Calculations on Ge₂Sn₇C₃ (Cm, No. 8) with PET-MAD-S 1.6 (machine-learned potential) yield a volume of 22 Å³ per atom.

Calculations on MnAuSe₄ (P2/m, No. 10) (spins parallel) with HSE06 yield a computed band gap of 0.0 eV.

Calculations on BaSrCo4O8 (P-3) with OFR2 yield a net magnetic moment of 0.0 μB per atom.

Calculations on C₅H₅BO₄ (P2₁/c, No. 14) with r2SCAN+D3(BJ) (remark: doubtful) yield a mean electron effective mass of 5.88 electron masses.

With mBEEF, we obtain for YSc₂InC (P4/mmm, No. 123) a formation energy of -0.7 eV per atom.

Calculations on La₂FeScSe₆ (Fm3̄m, No. 225) (on the lattice of La2FeAlSe6) with PBEsol (remark: doubtful) yield a largest spin moment on one atom of 0.868 μB.

With PBEsol, we obtain for ordered In₀.₄Al₀.₆As₀.₂P₀.₈ (R3m, No. 160) (-1.6% biaxial strain in the (0001) plane) a mean electron effective mass of 0.34 electron masses.

Calculations on Hf4TeS (Amm2) with r2SCAN+SOC yield a density of states within about 0.4 eV of the Fermi level of 0.427 states/eV per atom.